Computed values

With HSE06, we obtain for a (110) surface slab of TaNbWMo (about 9 Å thick) a density of states within about 0.2 eV of the Fermi level of 0.691 states/eV per atom.
Calculations on the (100) surface of ErTiGe [P4/nmm] (4.0 Å film) with PBEsol yield a density of states within about 0.2 eV of the Fermi level of 3.173 states/eV per atom, a spin polarisation near the Fermi level of -67.48 % and a largest spin moment on one atom of 2.447 μB.
Calculations on tetragonal V5Al4 [No. 139] with LDA yield a density of states within about 0.2 eV of the Fermi level of 0.590 states/eV per atom.
With PBEsol, we obtain for the tetragonal TiTaSb(001) surface [No. 139] (21.4 Å film) a density of states within about 0.2 eV of the Fermi level of 0.762 states/eV per atom.
Calculations on ScZrIrAg [F-43m] with r²SCAN+SOC yield a density of states within about 0.2 eV of the Fermi level of 0.755 states/eV per atom and a mean Fermi velocity of 3.123 10⁵ m/s.
With HSE06, we obtain for the CrB-type vanadium monoboride(100) surface (7.5 Å film) a density of states within about 0.2 eV of the Fermi level of 0.429 states/eV per atom.
Calculations on Hf3ZrC2N2 [R3m] with vdW-DF-cx yield a density of states within about 0.2 eV of the Fermi level of 0.232 states/eV per atom.
Calculations on Nb5Cr [Cmmm] with r²SCAN yield a density of states within about 0.2 eV of the Fermi level of 1.228 states/eV per atom.
Calculations on orthorhombic Sc5As4Se [No. 71] with PBEsol yield a density of states within about 0.2 eV of the Fermi level of 0.208 states/eV per atom, a shear modulus (Hill average) of 60.67 GPa, a Young's modulus (Hill average) of 149.3 GPa, a Poisson's ratio (Hill average) of 0.230, a longitudinal speed of sound in a polycrystal of 5.847 km/s and a transverse speed of sound in a polycrystal of 3.461 km/s.
With optB88-vdW, we obtain for the trigonal TaWN(10-10) surface [No. 157] (18.0 Å film) a density of states within about 0.2 eV of the Fermi level of 0.554 states/eV per atom.
Calculations on an isolated sheet of tetragonal Ta5Se2 [No. 139] (2 layers) with OFR2 yield a density of states within about 0.2 eV of the Fermi level of 0.653 states/eV per atom.
With PBEsol, we obtain for the (001) surface of Pt2Ni [I41/amd] (5.7 Å film) a density of states within about 0.2 eV of the Fermi level of 1.622 states/eV per atom, a spin polarisation near the Fermi level of -31.82 % and a largest spin moment on one atom of 0.897 μB.
Calculations on rhombohedral Pt2Sn5 [No. 166] with HSE06 yield a density of states within about 0.2 eV of the Fermi level of 0.316 states/eV per atom.
With HSE06, we obtain for tetragonal ErAu4 [No. 87] a density of states within about 0.2 eV of the Fermi level of 1.109 states/eV per atom, a spin polarisation near the Fermi level of -76.33 % and a largest spin moment on one atom of 2.543 μB.
Calculations on the rhombohedral Sc2SbTe(11-20) surface [No. 160] (6.0 Å film) with r²SCAN yield a density of states within about 0.2 eV of the Fermi level of 0.626 states/eV per atom.
With optB88-vdW, we obtain for the tetragonal BaNiSi(101) surface [No. 129] (11.1 Å film) a density of states within about 0.2 eV of the Fermi level of 0.710 states/eV per atom.